With r2SCAN, we obtain for Au_Co in Co2ZrSi2 (I4/mmm) (1 out of 10) a density of states within about 0.4 eV of the Fermi energy of 0.540 states/eV per atom.
With PET-MAD-S 1.6 (machine-learned potential), we obtain for K3ScH5F (P1) a Voigt–Reuss–Hill shear modulus of 9.08 GPa, a Young's modulus (Voigt–Reuss–Hill average) of 23.81 GPa, a highest zone-center phonon frequency of the computed cell of 1409 1/cm, a Poisson's ratio (Hill) of 0.311, a longitudinal wave velocity of the polycrystalline aggregate of 4.347 km/s and a vt (polycrystal) of 2.275 km/s.